First-principles data

DFT-r2SCAN predicts that the O self-interstitial next to the O self-interstitial (O$_{\mathrm{i}}$–O$_{\mathrm{i}}$) in β-Ga$_2$O$_3$ (in its lowest form at each charge) (remark: not checked against measurements) has a transition level ε(0/-2) measured from the VBM of 1.91 eV, a pressure coefficient of ε(0/-2) − E$_V$ of -6 meV/GPa and a pressure derivative of the (0/-2) level depth below the conduction-band minimum of 51 meV/GPa.
DFT-HSE06 predicts that the In interstitial embedded within the layer of free-standing monolayer InSe (remark: the defect holds the carrier little better than the perfect sheet does; such values missed their lab check) has a transition level ε(+2/+1) measured from the VBM of -0.61 eV, a transition level ε(+2/+1) measured down from the CBM of 2.88 eV and an ε(+2/+1) vs. vacuum of -7.04 eV.
dielectric-dependent range-separated hybrid r²SCAN predicts that an adatom of Au on free-standing monolayer 1T-SnSe2 (remark: depends on the cell's size; such values missed their lab check) has a transition level ε(0/-1) measured from the VBM of 2.03 eV, a transition level ε(0/-1) measured down from the CBM of 0.33 eV and an ε(0/-1) vs. vacuum of -5.01 eV.
DD-RSH-CAM predicts that interstitial Au (Au$_{\mathrm{i}}$) in MgO (magnesium oxide) (space group Fm-3m, cubic) (remark: a lower state may be missing; spin-orbit coupling matters here, and is left out; less sure for a partly filled d or f shell; the host's gap may be too wide; this method missed its lab check) has a transition level ε(+3/+1) measured from the VBM of 2.23 eV and a transition level ε(+3/+1) measured down from the CBM of 6.29 eV.
DD-RSH-CAM gives substitutional Pt on the Ti site (Pt$_{\mathrm{Ti}}$) in anatase (TiO$_2$) (remark: spin-orbit coupling matters here, and is left out; less sure for a partly filled d or f shell; a charge may not be stable) a transition level ε(+3/+2) measured from the VBM of 1.38 eV, a transition level ε(+3/+2) measured down from the CBM of 3.28 eV, a transition level ε(0/-1) measured from the VBM of 3.84 eV, a transition level ε(0/-1) measured down from the CBM of 0.82 eV, a transition level ε(-1/-2) measured from the VBM of 3.84 eV and a transition level ε(-1/-2) measured down from the CBM of 0.82 eV.
DFT-HSE06 predicts that interstitial Cl (Cl$_{\mathrm{i}}$) in ordered Sc$_{0.125}$Al$_{0.875}$N (space group Cm, monoclinic) (an ordered alloy) (remark: a lower state may be missing; not converged with the cell's size; a charge may not be stable; the host's gap may be too narrow; this method missed its lab check) has a transition level ε(+1/0) measured from the VBM of 2.30 eV and a transition level ε(+1/0) measured down from the CBM of 3.08 eV.
DFT-r2SCAN gives As on N's site next to a vacancy of N in wurtzite GaN (space group P63mc) (in its lowest form at each charge) (remark: not checked against measurements) a transition level ε(0/-1) measured from the VBM of 2.27 eV, a pressure coefficient of ε(0/-1) − E$_V$ of 3 meV/GPa and a pressure derivative of the (0/-1) level depth below the conduction-band minimum of 32 meV/GPa.
G₀W₀@r²SCAN + r²SCAN relaxation energies gives substitutional Pd on the Si site (Pd$_{\mathrm{Si}}$) in alpha-quartz SiO$_2$ (remark: not converged with the cell's size; less sure for a partly filled d or f shell; a charge may not be stable; the carriers may be the host's own; the host's gap may be too narrow; a doubtful quasiparticle; not checked against measurements) a transition level ε(+2/+1) measured from the VBM of 0.52 eV.
dielectric-dependent range-separated hybrid r²SCAN predicts that S_i within the layer of freestanding monolayer MoS$_2$ (2H phase) under a biaxial compressive strain of 2% (remark: the same atoms are lower as another defect; such values missed their lab check) has a transition level ε(+2/+1) measured from the VBM of -0.20 eV, a transition level ε(+2/+1) measured down from the CBM of 3.21 eV, an ε(+2/+1) vs. vacuum of -6.77 eV, a transition level ε(+1/0) measured from the VBM of 1.22 eV, a transition level ε(+1/0) measured down from the CBM of 1.79 eV and an ε(+1/0) vs. vacuum of -5.35 eV.
DD-RSH-CAM predicts that vanadium (V, which isn't a vacancy) on Zr's site in ZrO2 (space group P42/nmc) (remark: not converged with the cell's size; less sure for a partly filled d or f shell; this method missed its lab check) has a transition level ε(-2/-3) measured from the VBM of 6.19 eV and a transition level ε(-2/-3) measured down from the CBM of 0.47 eV.
DD-RSH-CAM gives substitutional Ag on the B site (Ag$_{\mathrm{B}}$) in h-BN (remark: less sure for a partly filled d or f shell) a transition level ε(-1/-2) measured from the VBM of 4.40 eV and a transition level ε(-1/-2) measured down from the CBM of 2.33 eV.
DFT-HSE06 gives isolated Se adatom on an unsupported 1T-ZrSe$_2$ monolayer (remark: the carrier is lower when delocalised; one charge is never the lowest in HSE06 (negative U); such values missed their lab check) a transition level ε(+2/+1) measured from the VBM of 0.00 eV, a transition level ε(+2/+1) measured down from the CBM of 1.20 eV and an ε(+2/+1) vs. vacuum of -6.18 eV.
rev-vdW-DF2 predicts that in-plane O_Se + V_Se pair in a suspended 2H-WSe$_2$ monolayer (remark: such values missed their lab check) has a transition level ε(0/-1) measured from the VBM of 1.46 eV, a transition level ε(0/-1) measured down from the CBM of 0.14 eV and an ε(0/-1) vs. vacuum of -3.85 eV.
HISS gives substitutional Mo on the Si site (Mo$_{\mathrm{Si}}$) in 4H-SiC (on the quasi-cubic site of Si, net spin 1 μB at charge +1 and 2 μB at charge 0) (remark: this method missed its lab check) a transition level ε(+1/0) measured from the VBM of 1.30 eV and a transition level ε(+1/0) measured down from the CBM of 2.38 eV.
r²SCAN+rVV10 predicts that Janus 2H WSSe monolayer (no substrate) with substitutional P_S (remark: such values missed their lab check) has a transition level ε(0/-1) measured from the VBM of 0.65 eV, a transition level ε(0/-1) measured down from the CBM of 1.20 eV and an ε(0/-1) vs. vacuum of -5.02 eV.
rev-vdW-DF2 gives substitutional Ni on the Hf site in freestanding 1T-HfS$_2$ monolayer (remark: such values missed their lab check) a transition level ε(+2/+1) measured from the VBM of -0.36 eV, a transition level ε(+2/+1) measured down from the CBM of 1.58 eV, an ε(+2/+1) vs. vacuum of -6.88 eV, a transition level ε(+1/0) measured from the VBM of -0.78 eV, a transition level ε(+1/0) measured down from the CBM of 2.00 eV and an ε(+1/0) vs. vacuum of -7.30 eV.
DFT-r2SCAN gives an O monovacancy (V$_{\mathrm{O}}$) in o-HfO$_2$ (space group Pca2$_1$, orthorhombic) (on the O site with 4 Hf neighbours at a mean 2.18 Å, net spin 1 μB at charge +1 and 0 μB at charge 0, in a metastable form at charge +1) (remark: this method missed its lab check) a transition level ε(+1/0) measured from the VBM of 3.10 eV and a transition level ε(+1/0) measured down from the CBM of 1.84 eV.
DFT-HSE06 gives N on O's site in amorphous In-Ga-Zn oxide (In:Ga:Zn = 3:2:1) (at an O site originally bonded to Ga at 1.89 Å, Zn at 1.94 Å, In at 2.18 Å, In at 2.49 Å) (remark: a learned potential made the glass; not checked against measurements, and a related check on crystals missed; one site in one model) a transition level ε(+1/-1) measured from the VBM of 1.55 eV.
dielectric-dependent range-separated hybrid r²SCAN predicts that Mo substitutional at the Te site of freestanding single-layer 2H-MoTe$_2$ (remark: such values missed their lab check) has a transition level ε(+2/+1) measured from the VBM of -0.17 eV, a transition level ε(+2/+1) measured down from the CBM of 2.07 eV, an ε(+2/+1) vs. vacuum of -5.57 eV, a transition level ε(+1/0) measured from the VBM of 0.56 eV, a transition level ε(+1/0) measured down from the CBM of 1.35 eV and an ε(+1/0) vs. vacuum of -4.84 eV.
DD-RSH-CAM + a hydrogenic model with r²SCAN's band mass predicts that B on Zn's site in ZnInGaO4 (space group R3m) (remark: the host's gap may be too wide; this method missed its lab check) has a transition level ε(+1/0) measured from the VBM of 4.44 eV and a transition level ε(+1/0) measured down from the CBM of 0.03 eV.
DFT-r2SCAN gives interstitial B (B$_{\mathrm{i}}$) in zinc-blende Si$_{0.5}$Ge$_{0.5}$ (an ordered alloy, net spin 1 μB at charge 0 and 0 μB at charge -1, in a metastable form at charge 0) (remark: one charge is never the lowest (negative U); this method missed its lab check) a transition level ε(0/-1) measured from the VBM of 0.28 eV and a transition level ε(0/-1) measured down from the CBM of 0.49 eV.
DFT-HSE06 predicts that substitutional Na on the Ga site (Na$_{\mathrm{Ga}}$) in CuAu-ordered Ga$_{0.5}$Al$_{0.5}$As (space group P-4m2, tetragonal) (an ordered alloy) (remark: may be too deep) has a transition level ε(0/-1) measured from the VBM of 0.30 eV, a transition level ε(0/-1) measured down from the CBM of 1.54 eV, a transition level ε(-1/-2) measured from the VBM of 0.72 eV and a transition level ε(-1/-2) measured down from the CBM of 1.12 eV.
HSE06 + a hydrogenic model with r²SCAN's band mass gives interstitial Cu (Cu$_{\mathrm{i}}$) in zinc-blende BAs (remark: a lower state may be missing; less sure for a partly filled d or f shell; this method missed its lab check) a transition level ε(+1/0) measured from the VBM of 1.78 eV and a transition level ε(+1/0) measured down from the CBM of 0.05 eV.
DFT-r2SCAN predicts that N_O in amorphous In-Ga-Zn-O (In:Ga:Zn = 5:1:6) (at an O site originally bonded to In at 1.99 Å, In at 2.19 Å, In at 2.20 Å, In at 2.24 Å) (remark: a learned potential made the glass; not checked against measurements, and a related check on crystals missed; one site in one model) has a transition level ε(+1/-1) measured from the VBM of 0.20 eV.